Computed values

InAlSb2 (P3m1), (11-20) surface, 4.5 Å film by r2SCAN+D4 (remark: doubtful: it includes the strain energy of another functional's geometry) -> surface energy 0.49 J/m²
Sc₅InN₆ (C2/m, #12), (100) facet, 13.7 Å thick layer by PBE -> calculated band gap 0.25 eV
ordered W₀.₅Mo₀.₅STe (Cm, #8) by r2SCAN+rVV10 -> calculated band gap 0.66 eV
CrSiTe3 (R-3), Bi substituting for Si, 1 in 6 by PBE+D3(BJ) (remark: doubtful: the moment doesn't fit the electron count, so bands are partly filled on this k-mesh) -> net spin moment of the cell 17.88 μB, largest spin moment on one atom 2.845 μB
Ru3Ga4 (P-1), neutral Ga vacancy (6-fold site), 35-atom cell by r2SCAN -> density of states within about 0.4 eV of the Fermi level 0.682 states/eV per atom
ordered Sc₀.₅Al₀.₅N (R3m, #160), (112̄0) facet, 9.7 Å thick layer by HSEsol -> ionization potential 4.94 eV
alpha-quartz SiO2 (P3121), (0001) surface, 12.7 Å film by PBE -> calculated band gap 3.70 eV [experimental value: bulk SiO2 (α-quartz, P3121): band gap 8.9 eV]
Ir₂NiSi₆ (I4/mmm, #139), (100) facet, 3.9 Å thick layer by PBEsol (remark: doubtful) -> density of states within about 0.2 eV of the Fermi level 0.454 states/eV per atom